monoclinic NaCo3O6 (C2/m) / r²SCAN / net magnetic moment μ: 0.0 Bohr magnetons per atom
monoclinic Cu2ZnSiTe2S2 (C2) / HSE06+D3 / calculated minimum direct energy gap: 1.99 eV / calculated band gap including spin-orbit coupling: 1.88 eV / mass per unit volume: 5.29 g/cm³ / decomposition energy ΔE_d (compound minus competing phases): 34 meV per atom
Mo2CoB2 (Immm), (112) surface / r²SCAN (remark: on (112), with the saddle 0.21 eV below the gas) / r²SCAN barrier height E_b for dissociative chemisorption of gaseous H2O: 0.00 eV
tetragonal lithium scandate(101) slab (I41/amd) / r²SCAN / surface formation energy: 1.1 J/m^2
double perovskite calcium magnesium tungstate / HSE06 / calculated minimum direct energy gap: 4.96 eV
tetragonal Zr2AgCd (P4/mmm) / r2SCAN, with faces that a learned potential relaxed and DFT didn't / energy of formation of a 5 nm nanocrystal based on surface slabs optimised with an ML potential instead of DFT: 0.220 eV/atom
tetragonal ZnGa2SiAs4 (I-42m) / HSE06 / calculated minimum direct energy gap: 1.76 eV
monoclinic AgHgO2 (C2/m) / r²SCAN / net magnetic moment μ: 0.0 Bohr magnetons per atom
orthorhombic KV8O14 (Pmc21) / r²SCAN / volume per atom: 10 Å³/atom
orthorhombic ZnAlAsSe (Pmm2) / r²SCAN / shear modulus: 36 GPa / E-modulus: 92 GPa
BaLa2MnO5 (P4/mbm) / r²SCAN / largest local moment: 2.51 Bohr magnetons / J_s: 0.25 T
Fe8Ga (I4/mmm) / r2SCAN+rVV10 / largest local moment: 2.76 Bohr magnetons / J_s: 2.27 T / abs((N_↑ − N_↓)/(N_↑ + N_↓)) at E_F: 39 % / energy advantage of parallel spin alignment over the best alternative arrangement: 219 meV per magnetic atom
cubic In32AsP31 (P-43m) / r2SCAN+rVV10 / volume per atom: 26 Å³/atom
rhombohedral Fe5Co2(10-10) slab (R-3m) / r²SCAN / WF: 4.1 eV
CaTi5O11 (Pnma) / HSE06 / volume per atom: 12 Å³/atom
Nb2GaC MAX phase (P63/mmc) / r2SCAN+rVV10 / bulk modulus B_0: 193 GPa
rhombohedral ScHfN2(10-14) slab (R-3m) / the study of adsorption in HSE06+D4 (starting from r2SCAN's structures) / H adsorption energy (HSE06+D4): -0.27 eV
Rh3AuZn4 (Pmmm) / r²SCAN / mass per unit volume: 11.56 g/cm³ / decomposition energy ΔE_d (compound minus competing phases): 7 meV per atom / cohesive energy (E_coh): 3.64 eV/atom / DOS at E_F: 0.29 per eV per atom
tetragonal AgAlSnSe4 (I-4) / r2SCAN+rVV10 / shear modulus: 16 GPa / E-modulus: 41 GPa
rhombohedral Ca2Pd3Cu(02-21) slab (R-3m) / r²SCAN / WF: 3.4 eV
orthorhombic K2FeC4O4 (Fddd) / HSE06 / calculated minimum direct energy gap: 4.69 eV
tetragonal Pt5SnSi (P4/mmm) / r²SCAN / net magnetic moment μ: 0.0 Bohr magnetons per atom
tetragonal rubidium aluminate (I-42d) / r²SCAN / mass per unit volume: 3.88 g/cm³ / decomposition energy ΔE_d (compound minus competing phases): -159 meV per atom / cohesive energy (E_coh): 5.29 eV/atom
wurtz-stannite Cu2MgSiS4, wavelength: 589 / HSE06 / 589 nm refractive index calculated with the HSE06 hybrid functional: 2.42 / HSE06 birefringence at 589 nm: 0.058
trigonal Ba2SnTe3 (P-3m1) / r2SCAN+rVV10 / net magnetic moment μ: 0.0 Bohr magnetons per atom
triclinic Ce11O20 (P-1) / r²SCAN / heat of formation: -3.7 eV/atom
orthorhombic ruthenium diboride(110) slab / PBEsol / WF: 5.4 eV
orthorhombic Sc2AgTe(010) slab (Cmcm) / r²SCAN / WF: 3.8 eV
monoclinic HfTi2C2 (C2/c) / r²SCAN / bulk modulus B_0: 182 GPa
double perovskite Ba2NiMoO6(111) slab (Fm-3m) / r2SCAN+U / surface formation energy: 1.0 J/m^2
Sc5O7 (C2/m), (001) surface / r2SCAN+rVV10 / surface formation energy: 1.5 J/m^2
rhombohedral Ca3MoO6(11-20) slab (R-3) / r2SCAN+rVV10 (remark: from the mean of two faces 0.7 eV apart; about 0.6 eV less on a face of like energy) / semilocal EA: 2.50 eV / semilocal ionization energy: 5.48 eV